Calculated properties

crystal, symmetry, case, theory, remark, result
HfSiO4, I41/amd, "Al on Si's site next to Y on Hf's site, charge -1, spin 1/2, about Cs symmetry, nucleus: Hf with 8 O at 2.09 to 2.26 Å, 2.26 Å from the atom with the most spin", HSE06, the isotropic part lacks core polarization, hafnium-177 hyperfine interaction tensor eigenvalue closest to zero -12.5 MHz; principal component of A(¹⁷⁷Hf) with the second-largest magnitude -13.1 MHz; largest-magnitude principal value of the ¹⁷⁷Hf hyperfine tensor -14.6 MHz
hydroxyl-terminated α-Al2O3(0001) at a bridging OH coverage of 15.3 nm⁻², -, "O atom (in C4FeO4; bonded to C; 2.7 Å above the adsorbate-free surface's top heavy atom; one of 2 alike) of the adsorbed product of the step Fe(CO)5 → Fe(CO)4* + CO, coverage 0.73 per nm²", r2SCAN ΔSCF on r2SCAN+rVV10 geometries, "its lab check passed, but had no case like this; the product may have lower forms", initial-state term of ΔEB(O 1s) relative to the substrate line 3.65 eV
monoclinic HfO2, P21/c, "F on O's site next to S on O's site, charge -1, on the O site with 3 Hf at 2.04 to 2.14 Å, atom: F with 3 Hf at 2.12 to 2.36 Å, 5 O at 2.47 to 2.68 Å and 1 S at 2.65 Å, part of the defect", r²SCAN, -, F Bader charge q (ground state) -0.80 e
polar orthorhombic (Pca21) HfO2 with In on 6.25% of the cation sites and compensating vacancies on 1.56% of the O sites, -, "clamped to the polar phase's (001) plane at 0% biaxial strain, in its own lowest orientation, one quasi-random Hf30In2O63 cell", LDA, not checked against measurements, short lattice constant of the pseudocubic cell 4.987 Å; bpc (apc ≤ bpc ≤ cpc) 5.017 Å; longest pseudocubic lattice parameter 5.184 Å
"Br-covered CoSi2(111), Si-Co-Si trilayer terminated (16.4 Br per nm², starting from the bare surface)", -, "reaction 1/2 Br2(g) → Br(surface), 1.10 nm² cell", r2SCAN+rVV10, "not checked against measurements; a rebuilt layer, which a real surface needn't reach; r2SCAN+rVV10's magnetism here may be an artefact", "average ΔE of reaction over the coverage range from zero to the present coverage -1.23 eV; coverage-averaged reaction energy, 12.8 nm⁻² → this coverage -0.34 eV"
In_Hf point defect close to the interface of amorphous HfO2 on amorphous InGa3Zn2O8, -, "5.7 Å into the amorphous HfO2 from interface 2, at a site bonded to 7 O", HSE06, one site in one model; a metastable level; involves a charge at which the stack's own anions bond to each other; not converged with the cell's size; this method missed its lab check, "Et − Ev (+1/0), a-InGa3Zn2O8 1.61 eV; Ec − E(+1/0), amorphous InGa3Zn2O8 1.25 eV; Et − Ev (+1/0), a-HfO2 1.51 eV; Ec − E(+1/0), amorphous HfO2 4.05 eV"
pristine (10-10)-oriented slab of wurtzite-phase ZnO, -, "F atom (bonded to 2 Zn of the surface) of reacted ClF3 (split into ClF2 (on O and Zn) and F (on Zn)), coverage 0.75 per nm²", r2SCAN+rVV10, other products may be lower, d_min(F_ads–Zn_surf) 1.95 Å; maximum bond length r_max(F–Zn_surf) 2.02 Å; vertical offset Δz from the highest non-H atom of the pre-adsorption surface 1.4 Å
α-quartz SiO2, -, "Ge_Si-K_i complex, charge 0, spin 1/2, about C1 symmetry, nucleus: O with 1 Si at 1.59 Å, 1 Ge at 1.90 Å and 1 K at 2.56 Å, 1.9 Å from the atom with the most spin", HSE06, this charge is never the stable one, spin-up minus spin-down p occupation in the atom's PAW sphere 0.125 electrons
OH-terminated β-Ga2O3(010) with 5.8 terminal and 5.8 bridging hydroxyls per nm², -, "Cl atom (in AlCl2; bonded to Al, and to Ga of the surface; accepting an H bond from O) of the adsorbed product of the step O-H* + AlCl3 → O-AlCl2* + HCl, coverage 0.73 per nm²", PBEsol ΔSCF on r2SCAN+rVV10 geometries, not checked against measurements; the product may have lower forms, "EB(Cl 2p3/2) − EB(Cl 2p3/2, Cl bonded to Al in AlCl3 gas) -2.46 eV"
non-crystalline In–Ga–Zn oxide with [In]:[Ga]:[Zn] = 2:1:3, -, "In atom (with a share of the trapped electrons; neighbours O at 2.17, 2.21 and 2.23 Å; nearest metal Zn at 2.85 Å; 1.56 Å from the defect) at an O vacancy holding one H (charge -1; as H on metal; the missing O was bonded to 1 In and 3 Zn; nearest metals In at 1.6 Å, Zn at 2.0 Å, Zn at 2.0 Å, Zn at 2.2 Å and Zn at 3.1 Å)", r2SCAN ΔSCF, "not checked against measurements; a learned potential made the glass; it may ionize in a larger cell; metals trap two of the electrons, and in HSE06 such forms are almost never as stable as charge +1; without the cell's charged background, about 0.2 eV higher per unit of positive charge", In 3d core-level binding energy shift relative to the In average in the defect-free film -0.16 eV
migration of atomic oxygen out toward the stepped (211) face of iridium, -, "the most weakly bound atom of an adsorbed layer of 5.5 O atoms/nm² (4 per cell), with the others left on the surface, from its most stable site 2.15 to 4.3 Å deep to that up to 2.15 Å deep", RPBE on rescaled rev-vdW-DF2 geometries, not checked against measurements, overall activation energy (no ZPE) 1.98 eV
V_O+H complex in a-InSnO with In:Sn = 1:1, -, -, HSE06, "a learned potential made the glass; not checked against measurements; leaves out levels buried in the valence band; some of its traps are shallow in r2SCAN, and may ionise in a larger cell", "standard deviation over sites of the occupied Kohn-Sham defect level, charge -1 0.30 eV"
a free-standing (001) film of 6 cation layers cut from polar orthorhombic (Pca21) ZrO2, -, "polar axis c, 1×2 cell, with 2 × (OH⁻ added on the positive face and H⁺ added on the negative face), doped with 1 Hf for Zr per 53 Å² cell, dopants in the outermost cation layer at the polarization's positive face", r2SCAN+rVV10, not checked against measurements, "mean change on doping in the bond vectors of cation layer 1, counted from the polarization's positive face 0.02 Å; mean change on doping in the bond vectors of cation layer 2, counted from the polarization's positive face 0.01 Å; mean change on doping in the bond vectors of cation layer 3, counted from the polarization's positive face 0.00 Å; mean change on doping in the bond vectors of cation layer 4, counted from the polarization's positive face 0.00 Å; mean change on doping in the bond vectors of cation layer 5, counted from the polarization's positive face 0.00 Å; mean change on doping in the bond vectors of cation layer 6, counted from the polarization's positive face 0.00 Å"
amorphous Ga-Zn oxide (Ga:Zn = 2:1), -, "O atom (bonded to 2 Ga and 1 Zn; 3.05 Å from the defect) at an O vacancy (charge 0; the missing O was bonded to 2 Ga and 1 Zn; nearest metals Ga at 1.5 Å, Ga at 1.6 Å, Zn at 1.6 Å, Zn at 3.7 Å and Ga at 3.8 Å)", HSE06 on r2SCAN geometries, such values missed their lab check; a learned potential made the glass, C_Q (e²qQ/h) of ¹⁷O -4.48 MHz
gaseous Ni(CO)3(NCMe), -, name: (acetonitrile)tricarbonylnickel, binary-encounter-Bethe (BEB) theory on G0W0 levels//ωB97X-D3(BJ), not checked against measurements, electron-impact total ionization cross section (TICS) at 8 eV 0.144 Å²; electron-impact total ionization cross section (TICS) at 10 eV 0.762 Å²; electron-impact total ionization cross section (TICS) at 12 eV 1.37 Å²; electron-impact total ionization cross section (TICS) at 15 eV 2.39 Å²; electron-impact total ionization cross section (TICS) at 20 eV 5.91 Å²; electron-impact total ionization cross section (TICS) at 30 eV 11.9 Å²
amorphous oxide of In and Zn in the atomic ratio 1:5, -, "O atom (neighbours Zn at 1.88 Å (which has 3 O), Zn at 1.90 Å (4 O), Zn at 1.92 Å (4 O); 3.35 Å from the defect) at an O vacancy (charge 0; the missing O was bonded to 4 Zn; nearest metals Zn at 1.6 Å, Zn at 1.7 Å, Zn at 1.8 Å, Zn at 2.0 Å and Zn at 3.4 Å)", r2SCAN with half a core hole, such values missed their lab check; a learned potential made the glass, "O K-edge absorption onset shift relative to the same atom without the defect -0.65 eV; O K-edge XANES centroid shift (same atom, with defect minus without) -0.16 eV"
"Ga vacancy near the Si3N4/Al0.25Ga0.75N interface, polar faces", -, "3.9 Å into the Al0.25Ga0.75N from interface 2, the N face, (000-1), of Al0.25Ga0.75N against Si3N4, at a site bonded to 4 N, Fermi level at the VBM of Al0.25Ga0.75N, against α-Ga", HISS, one site in one model; the defect moves or rebonds away from this site; a hybrid's energy for a metal is a doubtful reference; not checked against measurements, formation energy (q = +4) 3.19 eV; formation energy (q = +3) 3.86 eV; formation energy (q = +2) 5.40 eV; formation energy (q = -2) 12.19 eV
non-crystalline In–Ga–Zn oxide with [In]:[Ga]:[Zn] = 1:3:2, -, "O atom (bonded to 2 Ga and 1 Zn at 1.82 to 1.98 Å), defect-free, quenched sample 8", LAK on r2SCAN geometries, such values missed their lab check; a learned potential made the glass, C_Q (e²qQ/h) of ¹⁷O 4.94 MHz
H/Si(100)-(2×1) at 1 ML coverage (one H on each dimerized Si), -, "band of the Hf-O stretch of O bonded to C and Hf (mixed with the O-C stretch of CH3 bonded to O; 2 modes per cell) at the reacting site after the step Si-H* + Hf(OMe)4 → Si-Hf(OMe)3* + MeOH, 1.2 nm² cell", rev-vdW-DF2, the product may have lower forms, mean bond distance of the stretching bonds 1.913 Å
bare Mo(110), -, "band of the rock of CH3 bonded to N (the highest in wavenumber of 4 such; one mode per cell) at the reacting site before the step NMe2* + H* → HNMe2 (earlier: HNMe2 dissociates at a bond to H), 1.1 nm² cell", r2SCAN+rVV10, -, portion of the band attributable to the stated motion 74 %
reaction HfCpNCl2* → HfCpCl2* + N* on Hf/N-terminated HfN(100), -, -, harmonic transition-state theory on optB88-vdW//rev-vdW-DF2, the same calculation in rev-vdW-DF2 missed its lab check on barriers; the saddle has no imaginary mode on a rigid slab, "decadic logarithm of the forward rate coefficient in s⁻¹ at 200 °C -8.3; decadic logarithm of the forward rate coefficient in s⁻¹ at 300 °C -4.7; decadic logarithm of the forward rate coefficient in s⁻¹ at 400 °C -2.1; log10 of the site-normalized backward rate constant in s⁻¹ at unit coverages, 300 °C 10.9"
"BaTiO3 (perovskite, 8 f.u.) with 1 Mg-for-Ti and 2 Nb-for-Ti substitutions", -, "lowest arrangement found, stress-free, space group Cm", HSE06 on r2SCAN+rVV10 geometries, not checked against measurements, calculated bandgap 3.61 eV
α-quartz GeO2, P3121, "S on O's site, net spin 0 μB at charge +2 and 1 μB at charge +1, in a metastable form at charge +1", r²SCAN, it has rearranged away from the named sites; the same atoms are lower as another defect; such energies were too low in their lab check, "vertical emission energy for recombination of a conduction band electron with the defect in charge state +2 0.67 eV; E_opt (vertical), electron photoionization to the conduction band from charge +1 3.63 eV; Eem for hole capture at q = +1 (vertical, if radiative) 0.59 eV; vertical valence-band-to-defect transition energy, initial charge +2 3.55 eV"
wurtzite GaN, "P6_3mc, no. 186", "Be_Ga-Va_N complex, in its lowest form at each charge", HSE06, not checked against measurements, "V_rel (q = +2, EF = VBM) 3.4 Å³; charge-state +2 relaxation volume, Fermi level pinned to the conduction band edge 15.6 Å³; change in formation energy per unit tensile biaxial strain in the (001) plane for charge state +2 with the Fermi level at the valence band maximum -142 meV/%; minimum ∂E_form/∂ε over orientations, uniaxial tension along [100] with lateral relaxation, charge state +2, Fermi level at Ev -61 meV/%; maximum strain derivative of the defect formation energy over orientations, uniaxial tension along [100], charge state +2, Fermi level at the VBM -22 meV/%"
bare Si0.5Ge0.5(100)-p(2×2) with asymmetric dimers, -, "recoil ejection of Si from the surface, kick along the outward normal to the Si atom, which has 3 Si-Ge and 1 Si-Si bonds to the surface and lies 1.55 Å below the highest atom, 1.22 nm² cell at 0 K", RPBE on r2SCAN geometries, not checked against measurements, unrelaxed removal energy of neutral Si (all atoms fixed) 6.53 eV
gas-phase abstraction Ir(EtCp)(CO)2 + Cl → Ir(cyclo[C(CH2CH2)CHCHCHCH])(CO)2 + HCl, -, -, ωB97M-V//ωB97X-D3(BJ), this method missed its lab check on activation energies; the saddle lies below the separated products, doublet TS enthalpy relative to isolated reactants (T = 298 K) -14.9 kJ/mol
Re, P63/mmc, dissolved Ga, r²SCAN, this method missed its lab check on differences between solutes, "equilibrium activation energy for diffusion by the vacancy mechanism, relative to its most stable site 4.79 eV"
perovskite-type CaTiO3 containing 2 K on Ca sites and 2 Nb on Ti sites per 8 formula units, -, "one quasi-random cell, stress-free, space group Cc", r2SCAN+rVV10, not checked against measurements, effective number of nearest neighbors around Ca 8; maximum displacement of calcium atoms from their ideal sites 0.41 Å; average bond length at the Ti sites 1.940 Å; shortest Ti–ligand distance 1.806 Å; effective number of nearest neighbors around Ti 5.5; maximum displacement of titanium atoms from their ideal sites 0.19 Å
amorphous Ga-Zn oxide (Ga:Zn = 1:1), -, "O atom (bonded to 2 Ga and 1 Zn; 3.83 Å from the defect) at interstitial H (charge -1; as a hydroxyl; nearest metals Zn at 2.4 Å, Ga at 2.5 Å, Ga at 2.6 Å, Zn at 2.6 Å and Ga at 2.9 Å)", r²SCAN, "not checked against measurements; a learned potential made the glass; metals trap two of the electrons; without the cell's charged background, about 0.2 eV higher per unit of positive charge; with the core hole its sign may differ", "O 1s binding energy shift in the initial-state approximation, relative to the O mean in the pristine film 0.20 eV; ΔEB(O 1s, initial state) with respect to the same site in the defect-free cell -0.19 eV"
Sb_4/4H-SiC(0001) with each topmost Si atom capped by one H, -, unreacted with the surface, r2SCAN+rVV10, this method missed its lab check, energy difference between heaped or upright and flat-lying structures (former minus latter) -1.71 eV
Ga vacancy near the Al2SiO5/GaN(0001) interface, -, "1.5 Å into the GaN from interface 2, the N face, (000-1), of GaN against Al2SiO5, at a site bonded to 4 N", TASK, one site in one model; the defect moves or rebonds away from this site; the same calculation in HSE06 missed its lab check, effective Hubbard correlation energy U of the defect at charge +1 0.45 eV; effective Hubbard correlation energy U of the defect at charge 0 -0.82 eV
Ta2N, P-31m, Cr on Ta's site, PBEsol on r2SCAN geometries, not checked against measurements, solution energy of Cr relative to bulk Cr and bulk Ta 1.51 eV